compound  symmetry  system  method  remark  highest Γ-point phonon frequency [1/cm]
CaSc2Au3  P4/mmm, tetragonal  -  SevenNet-l3i5 (machine-learned potential)  without LO-TO splitting  214
Ti3Mo2Rh  P4/mmm, tetragonal  -  PET-OMat-S (machine-learned potential)  without LO-TO splitting  280
MgBiSbF12  P1  -1.5% biaxial strain in the (001) plane  PET-OMat-S+D3(BJ) (machine-learned potential)  without LO-TO splitting  675
ordered In0.5Ga0.5Br3  C2, monoclinic  -  optB88-vdW  without LO-TO splitting  221
MgLaNi2Ga2  P-3m1, trigonal  -  PET-OMat-S (machine-learned potential)  without LO-TO splitting  293
Ti2CSi  P6_3/mmc, hexagonal  +0.5% biaxial strain in the (0001) plane  r²SCAN  without LO-TO splitting  624
Al4AuCu  I422  on the lattice of Mg4AuCu  PET-MAD-S 1.6 (machine-learned potential)  without LO-TO splitting  213
LaAlPAs  Cm, monoclinic  -  PET-OMat-S (machine-learned potential)  without LO-TO splitting  431
MnPt5  Cmmm, orthorhombic  -  r²SCAN  without LO-TO splitting  216
Hf2W3  R-3m, rhombohedral  on the lattice of Ti2W3  HSE06  without LO-TO splitting  213
SrSn2S3  I4/mmm, tetragonal  -  GGA-PBEsol  without LO-TO splitting  228
YPd  Cmcm, orthorhombic  on the lattice of YNi  r²SCAN  without LO-TO splitting  204
ZrTiW  Imma, orthorhombic  -  PET-OMat-S (machine-learned potential)  without LO-TO splitting  308
Zr3AlC  Pm-3m, cubic  -  N12  without LO-TO splitting  636
Al7As4Sb3  R3m, rhombohedral  -  r²SCAN  without LO-TO splitting  378
ordered Cd0.25Zn0.75O  P-4m2, tetragonal  -  r2SCAN+D4  without LO-TO splitting  545
SrNiRuGe2  I-4m2, tetragonal  +3% biaxial strain in the (001) plane  MACE-MPA-0 (machine-learned potential)  without LO-TO splitting  228
FePt2Hg  P4/mmm, tetragonal  on the lattice of FePt2Zn  r²SCAN  without LO-TO splitting  307
PdNi2AgSn2  Cmmm, orthorhombic  +0.8% biaxial strain in the (100) plane  GGA-PBEsol  without LO-TO splitting  241
ordered Sr0.5Ca0.5N2  C2, monoclinic  -  GGA-PBEsol  without LO-TO splitting  1591
RbOsF6  R-3m, rhombohedral  -  GGA-PBEsol  without LO-TO splitting  666
Nb5Fe  P4/mmm, tetragonal  +0.8% biaxial strain in the (001) plane  GGA-PBEsol  without LO-TO splitting  241
V3Mo2  R-3m, rhombohedral  -2.25% uniaxial strain along [0001], other dimensions held  r²SCAN  without LO-TO splitting  287
FrOsF6  R-3m  -  r²SCAN  without LO-TO splitting  675